Ag2BiSbSe4 (I-4m2) was studied in r2SCAN, where its mean Bader charge (Ag) equals 0.40 e, its mean Bader charge (Bi) equals 1.14 e, its mean Bader charge (Sb) equals 0.96 e and its mean Bader charge (Se) equals -0.72 e. C6HN2OS4 (Fdd2) was studied in r2SCAN+rVV10, where its site moments (O) equals 0.05 μB.